DFT results

crystal  space group  case  functional  remark  result
Hf2MoO6  C2/m  -  GGA-PBEsol  -  enthalpy of formation -2.99 eV atom⁻¹
Ti3Ir2Sn3  P-62m  Sc substituting for Ti, 1 in 9  MACE-MPA-0 (machine-learned potential)  -  substitutional energy -0.61 eV
Cu3Au-type Pt3In  -  -  vdW-DF2  -  D(E) averaged from about 0.4 eV below to about 0.4 eV above EF 0.838 states/eV per atom
Ta2NbV2N5  P3m1  neutral V-on-Ta antisite (site 1 of 2), 40-atom cell  HSE  -  D(E) averaged from about 0.4 eV below to about 0.4 eV above EF 0.051 states/eV per atom
Zn3Ta2O8  C2/c  S at the O position (SO) (site 4 of 4), 1 of 16 replaced  r²SCAN  -  substitutional energy 2.87 eV
KCuTe  -  (11-20) slab, thickness t ≈ 11 Å (ordered-cell indices), Cs substitution at the outermost K sites  TASK  -  VBM depth below vacuum 3.03 eV
(1 0 0) TiCuGeSi surface  P4/nmm  7.2 Å thick  CHGNet 0.3.0 (machine-learned potential)  -  γ_surf 1.02 J/m²
Ta  Im-3m  Y substituting for Ta, 1 in 32  GGA-PBEsol  -  D(E) averaged from about 0.4 eV below to about 0.4 eV above EF 1.292 states/eV per atom
SrScPt2In  I-4m2  Cd at the In position (CdIn), 1 of 5 replaced  BLYP  doubtful: it includes the strain energy of another functional's geometry  substitutional energy 0.08 eV
NbRhP  Pnma  neutral interstitial O atom (O_{i}), 24-atom host supercell, chemical potentials taken from the elemental phases  MACE-MPA-0 (machine-learned potential)  -  formation enthalpy 0.03 eV
TiRh2Sn  I4/mmm  Mn at the Ti position (MnTi), 1 of 8 replaced  optPBE-vdW  -  D(E) averaged from about 0.4 eV below to about 0.4 eV above EF 0.571 states/eV per atom; spin polarization ratio near the Fermi energy 5.04 %; M_tot per cell 4.406 μB; maximum atom-resolved spin moment 3.706 μB
InNiO3  Pnma  -  MACE-MPA-0 (machine-learned potential)  without LO-TO splitting  ω_max(Γ) 540 1/cm
Al2MoW4  R-3m  -  PET-OMat-S (machine-learned potential)  -  Debye temperature from elastic constants 323.2 K
(11-20) RbNbCl6 surface  R-3  9.4 Å thick  N12-SX  -  computed Eg^dir 3.699 eV
tungsten diarsenide  #12  Br-for-As substitution (6-fold site), Br doping level: 8.33%  r2SCAN+SOC  -  D(E) averaged from about 0.4 eV below to about 0.4 eV above EF 0.447 states/eV per atom
CaCu2Al2  I4/mmm  neutral missing Cu atom (VCu) (4-fold site), 30-atom host supercell, chemical potentials taken from the elemental phases  HSE  doubtful: it includes the strain energy of another functional's geometry  formation enthalpy 0.24 eV
C15 NbCr2  Fd-3m  Na substituting for Cr, 1 in 16  LDA  doubtful: it includes the strain energy of another functional's geometry  substitutional energy 4.15 eV
BaSrMgTaO6  F-43m  neutral missing O atom (VO), 40-atom host supercell, chemical potentials taken from the elemental phases  r²SCAN  -  formation enthalpy -0.23 eV
TiRhCuAl  F-43m  Ga substituting for Al, 1 in 8  OFR2  doubtful: it includes the strain energy of another functional's geometry  substitutional energy 0.42 eV
Zr2TiPtS8  P2/m  -  MACE-MPA-0+D3(BJ) (machine-learned potential)  -  mean atomic volume 20.4 Å³/atom
Si7Ge2Sn5  P1  neutral antisite Si on the Sn sublattice (SiSn) (site 3 of 5), 42-atom host supercell, chemical potentials taken from the elemental phases  r²SCAN  -  formation enthalpy -0.03 eV
PtPdTe3S  P3m1  nanosheet, number of layers: 2  HSE06+D3(BJ)  doubtful: the average over energy may be far from the value at the Fermi level itself, and can even change the other way  D(E) averaged from about 0.2 eV below to about 0.2 eV above EF 0.351 states/eV per atom
(0001) Ba3RhC3N3 surface  P6_3/m  5.7 Å thick  r²SCAN  -  conduction band minimum below the vacuum level 1.42 eV
(0 1 0) ordered Ge0.5Si0.5O2 surface  Cmmm  15.3 Å thick  HSE  -  conduction band minimum below the vacuum level 4.50 eV